Calculations on the (100) surface of ZnBeGe2N4 (space group Pc) with DD-RSH-CAM, as a correction to r²SCAN (remark: from the mean of two faces 0.6 eV apart) yield an E_vac − E_VBM (DD-RSH-CAM, lowest-energy surface) of 7.11 eV and a depth of the DD-RSH-CAM conduction band minimum below the vacuum level of 2.50 eV.
With DFT-r2SCAN, we obtain for weberite-type Tb3NbO7 a mass density of 7.65 g/cm3 and an energy relative to the most stable decomposition products of 3 meV/atom.